When Mo9 Ta3 W4 (Pm-3m) ((110) biaxial strain, ε = +1.6%) is calculated with PET-OMAD-S (machine-learned potential), the energy relative to the unstrained cell is 9.137 meV/atom and the mean in-plane stress, positive in tension is 5.653 GPa.
We ran GGA-PBEsol on Hf1 O4 Ta1 (P4/nmm) (5 GPa) and found that its volume is 10 Å³/atom.
We ran GGA-PBEsol on Au1 Rh2 (P-3m1) and found that its elastic Debye temperature is 341.4 K.
We ran GW (G₀W₀@r2SCAN) on MgZnCo4S8 (F-43m) and found that its theoretical band gap is 1.4 eV.
We ran r2SCAN+rVV10 on Au1 Ba6 Mg1 (I4/mmm) and found that its energy of formation is -0.2 eV/atom.
We ran WC on Ge2 Pd4 Si2 W2 Zr1 (Immm) and found that its density of states within about 0.4 eV of the Fermi level is 0.577 states/eV per atom.
We ran HSE06+D3 on SnCl3Br (Pmn21) (at 1 GPa) and found that its theoretical smallest direct gap is 4.378 eV and its hole mass (harmonic mean over directions) is 1.873 m_e.
We ran GGA-PBEsol on ScAl2N3 (Amm2) and found that its mean electron mass is 0.62 m_e.
We ran GGA-PBEsol on Cu1 Li1 Mg1 S1 Sn1 Te3 (P1) (remark: doubtful) and found that its mean electron mass is 0.14 m_e.
When N4 Sc2 Sn3 (P-3m1) is calculated with GGA-PBEsol, the density of states within about 0.2 eV of the Fermi level is 0.141 states/eV per atom.
When YWO4 (Cmmm) is calculated with PBEsol+U+SOC, the theoretical band gap is 0.0 eV.
When Ge2 Mo5 Ti1 (P-4m2) (12 GPa) is calculated with r²SCAN, the volume is 14 Å³/atom.
When Cu1 Nb1 O3 (P21/c) is calculated with r²SCAN, the energy of formation is -2.2 eV/atom.
We ran r²SCAN on Mn2 Ta5 (I4/mmm) and found that its net moment is 0.8 μB/atom.
When Cu3 Se2 Tl1 (C2/m) is calculated with HSE, the volume is 20 Å³/atom.
We ran HISS on Ba4Pt (Pm-3m) (+1.5% biaxial strain in the (001) plane, other dimensions held) and found that its density of states within about 0.2 eV of the Fermi level is 0.739 states/eV per atom, its energy relative to the unstrained cell is 2.715 meV/atom and its mean in-plane stress, positive in tension is 0.568 GPa.
We ran HSE12 on Ag8Ni (I4/mmm) (-1.5% biaxial strain in the (001) plane) and found that its theoretical band gap is 0.0 eV.
We ran r²SCAN on Cu4 Hg1 Sn1 (C2/m) and found that its mean distance from the Hg site to its 12 nearest neighbours is 2.839 Å.
When Al1 Ga1 S1 Se1 Te1 (Pc) (shear strain of +1.12% between the [100] and [010] directions) is calculated with r²SCAN, the theoretical smallest direct gap is 2.335 eV.
When cubic ScF3 (uniaxial strain ∥ [110]: -3%, transverse dimensions constant) is calculated with LDA, the energy relative to the unstrained cell is 8.911 meV/atom and the uniaxial stress, positive in tension is -5.399 GPa.
When SrSc2TiO6 (P4/mmm) is calculated with GGA-PBEsol, the volume is 12 Å³/atom.
We ran r2SCAN-L on Hf1 Se6 Sn1 Ta1 (Cm) (4.5 GPa) and found that its density of states within about 0.2 eV of the Fermi level is 0.230 states/eV per atom.
We ran r²SCAN on Bi4 Co1 Rh3 S4 (R3) and found that its energy of formation is -0.4 eV/atom.
When Cd6 Mg1 S8 Zn1 (P-42m) (4 GPa) is calculated with r²SCAN, the volume is 23 Å³/atom.